{"formula": "a-InZnO (In:Zn = 2:1)", "case": "In atom (bonded to 5 O; 2.28 Å from the defect) at an O vacancy (charge +2; the missing O was bonded to 4 In and 1 Zn; nearest metals In at 2.3 Å, In at 2.3 Å, Zn at 2.4 Å, In at 2.4 Å and In at 2.5 Å)", "xc": "DFT-r2SCAN", "remark": "not checked against measurements; a learned potential made the glass; without the cell's charged background, about 0.2 eV higher per unit of positive charge; with the core hole its sign may differ", "In 1s binding energy shift in the initial-state approximation, relative to the In mean in the pristine film [eV]": 0.36, "change in the atom's initial-state In 1s binding energy on introducing the defect [eV]": 0.33}
{"formula": "a-InZnO (In:Zn = 5:1)", "case": "In atom (with a share of the trapped electrons; neighbours O at 2.11, 2.14, 2.19 and 2.27 Å; nearest metal In at 2.87 Å; 4.05 Å from the defect) at interstitial H (charge -1; as a hydroxyl; nearest metals Zn at 2.5 Å, Zn at 2.6 Å, In at 2.7 Å, In at 2.7 Å and In at 2.8 Å)", "xc": "DFT-r2SCAN", "remark": "not checked against measurements; a learned potential made the glass; it may ionize in a larger cell; metals trap two of the electrons, and in HSE06 such forms are almost never as stable as charge +1; without the cell's charged background, about 0.2 eV higher per unit of positive charge; with the core hole its sign may differ", "In 1s binding energy shift in the initial-state approximation, relative to the In mean in the pristine film [eV]": 0.23, "change in the atom's initial-state In 1s binding energy on introducing the defect [eV]": 0.40}
{"formula": "amorphous-phase In₂O₃", "case": "In atom (with a share of the trapped electrons; neighbours O at 2.12, 2.15 and 2.22 Å; nearest metal In at 2.82 Å; 1.8 Å from the defect) at an O vacancy with one H 2.6 Å away (charge -1; as H on metal; the missing O was bonded to 4 In; the metals nearest to the vacant site are In at 1.8 Å, In at 2.1 Å, In at 2.3 Å, In at 3.0 Å and In at 3.9 Å)", "xc": "DFT-r2SCAN", "remark": "not checked against measurements; a learned potential made the glass; it may ionize in a larger cell; metals trap two of the electrons, and in HSE06 such forms are almost never as stable as charge +1; without the cell's charged background, about 0.2 eV higher per unit of positive charge; with the core hole its sign may differ", "In 1s binding energy shift in the initial-state approximation, relative to the In mean in the pristine film [eV]": 0.48, "change in the atom's initial-state In 1s binding energy on introducing the defect [eV]": 0.13}
{"formula": "amorphous In-Ga-Zn oxide (In:Ga:Zn = 3:2:1)", "case": "In atom (neighbours O at 2.05, 2.10, 2.15, 2.17, 2.18 and 2.47 Å; nearest metal Ga at 3.20 Å; 3.32 Å from the defect) at interstitial H (charge +1; as a hydroxyl; nearest metals Ga at 2.4 Å, In at 2.6 Å, Ga at 2.7 Å, Ga at 2.7 Å and In at 3.2 Å)", "xc": "DFT-r2SCAN", "remark": "not checked against measurements; a learned potential made the glass; without the cell's charged background, about 0.2 eV higher per unit of positive charge; with the core hole its sign may differ", "In 1s binding energy shift in the initial-state approximation, relative to the In mean in the pristine film [eV]": -0.37, "change in the atom's initial-state In 1s binding energy on introducing the defect [eV]": 0.45}